Computed values

We ran DFT-r2SCAN on Cu₂CdSiSe₂S₂ in Fmm2, #42 and found that its average Cu Bader charge is 0.48 e, its average Cd Bader charge is 0.89 e, its average Si Bader charge is 2.38 e, its average Se Bader charge is -0.96 e and its average S Bader charge is -1.15 e. When SrAg₃S₃ in R3̄, #148 is calculated with DFT-r2SCAN, the (ρλ)_max (worst transport axis) is 66.7 ×10⁻¹⁶ Ω m².